First-principles data

Formula & Symmetry & Theory & Frequency of the strongest IR mode [cm^-1] & Infrared intensity I_IR of the strongest IR-active phonon [km/mol] & sum of IR intensities [km/mol] & Highest polar longitudinal optical phonon frequency [cm^-1] \\
\hline
N2Si & Pa-3 & r²SCAN & 634 & 2328 & 2852 & 912 \\
Pb3ZrTi2O9 & Pmm2 & r²SCAN & 178 & 4007 & 21438 & 822 \\
HfMnO6Sr2 & C2/m & r2SCAN+U and HSE06 & 559 & 1954 & 13387 & 774 \\
O6SrTeV & P-31c & r2SCAN and HSE06 & 336 & 2614 & 6811 & 729 \\
GdOBr & P4/nmm & r2SCAN+rVV10 and HSE06 & 356 & 1218 & 1661 & 576 \\
MgO12W4 & P1 & r2SCAN+U and HSE06 & 623 & 5517 & 33628 & 969 \\
Ge2NaO6V & C2/c & r2SCAN+U and HSE06 & 729 & 1244 & 6911 & 937 \\
PRuS & P21/c & r²SCAN & 327 & 563 & 1960 & 458 \\
CuS2ScSrTe & Cmcm & r²SCAN & 186 & 1100 & 2670 & 322 \\
BiF5N2 & Immm & r2SCAN+rVV10 and r2SCAN & 437 & 424 & 1029 & 625 \\
CoSb2S2O4F12 & P-1 & r2SCAN+U+rVV10 and HSE06 & 1313 & 713 & 4546 & 1334 \\
AgBaFTe & P4/nmm & r2SCAN+rVV10 and r2SCAN & 202 & 337 & 906 & 319 \\